Al2 Cu9 Nd1 in I4_1/amd, #141 / r2SCAN / N(EF): 0.50 per eV per atom